We ran GAM on rhombohedral Mn3Sn2S2 (R-3m, rhombohedral) and found that its maximum atom-resolved spin moment is 2.501 Bohr magnetons.